DFT results

PET-OMAD-S (machine-learned potential) predicts that Ag2HgGeSe2Te2 (space group Fmm2) has an enthalpy of formation of -0.1 eV per atom. PBEsol predicts that the Ti-Rh compound TiRh<sub>5</sub> (space group Cmmm) has an electronic DOS in a window of about ±0.4 eV centered on the Fermi energy of 1.021 states/eV per atom. r2SCAN gives PdInPb (space group Ima2) an electronic DOS in a window of about ±0.4 eV centered on the Fermi energy of 0.367 states/eV per atom, an arithmetic mean of the Voigt and Reuss shear moduli of 28.26 GPa, a Hill-averaged Young's modulus of 75.87 GPa, an excess enthalpy over a mechanical mixture of I4/mcm PdIn<sub>2</sub> and I4/mcm PdPb<sub>2</sub> of 4.799 meV per atom, a Poisson's ratio (Hill) of 0.343 and a polycrystalline P-wave velocity of 3.297 km s⁻¹. r2SCAN-L predicts that V substituting for Zr in Zr3Zn3N (space group Fd-3m) (1 in 12) has an electronic DOS in a window of about ±0.4 eV centered on the Fermi energy of 0.646 states/eV per atom. HSE06 gives the (001) surface of Ti2Ru (space group Cmcm) (11.0 Å film) a work function φ of 4.6 eV. PBEsol gives the (110) surface of fluorite-type RaF<sub>2</sub> (film 9.0 angstroms in thickness) a VBM depth below vacuum of 6.3 eV. r2SCAN predicts that a neutral missing Cu atom (v_{Cu}) in cubic DyFe4Cu3O12 (space group Im-3) (40-atom cell) has an electronic DOS in a window of about ±0.4 eV centered on the Fermi energy of 0.357 states/eV per atom, a degree of spin polarisation around E<sub>F</sub> of -29.65 %, a net magnetic moment of the simulation cell (spin only) of 35.12 Bohr magnetons and a max. atomic spin moment m<sub>s</sub> of 4.865 Bohr magnetons. PBEsol gives the (010) surface of RbNa<sub>2</sub>H<sub>3</sub> (rubidium sodium hydride) (space group Immm) (film 9.5 angstroms in thickness) an E<sub>surf</sub> of 0.2 J m-2. HSE06 gives the (110) surface of Ba-Ga compound Ba<sub>5</sub>Ga (space group P4/mmm) (film 5.8 angstroms in thickness) (remark: doubtful: it includes the strain energy of another functional's geometry) an E<sub>surf</sub> of 0.3 J m-2. PBEsol predicts that F substituting for O (site 5 of 5) in H2CuSeO5 (space group P-1) (1 in 20) has a net magnetic moment of the simulation cell (spin only) of 3 Bohr magnetons and a max. atomic spin moment m<sub>s</sub> of 0.636 Bohr magnetons. LDA gives the (100) surface of Na<sub>4</sub>InBr<sub>5</sub> (sodium indium bromide) (space group I4/m) (film 14.4 angstroms in thickness) a VBM depth below vacuum of 4.6 eV. r2SCAN predicts that the point defect Nb<sub>Sc</sub>[0] in ScNb<sub>2</sub>Si<sub>2</sub> (scandium niobium silicide) (space group P4/mbm) (supercell size: 30 atoms) (remark: doubtful) has an electronic DOS in a window of about ±0.4 eV centered on the Fermi energy of 0.395 states/eV per atom. HSE06 gives Y3Co2Al9 (space group Immm) an electronic DOS in a window of about ±0.4 eV centered on the Fermi energy of 0.271 states/eV per atom. HSE06 gives the (001) surface of Ba-Ca-Sn compound BaCa<sub>2</sub>Sn (space group Cmcm) (film 9.0 angstroms in thickness) (remark: doubtful: it includes the strain energy of another functional's geometry) an E<sub>surf</sub> of 0.6 J m-2. PBEsol predicts that the point defect Cd<sub>Bi</sub> in Y-Sc-Ru-Bi compound Y<sub>3</sub>Sc<sub>3</sub>RuBi<sub>2</sub> (space group P31m) (1 in every 6 substituted) has a ΔE<sub>sub</sub> of 1.7 eV. PET-MAD-S 1.6 (machine-learned potential) gives TaV2N3 (space group R32) an incompressibility of 298 GPa.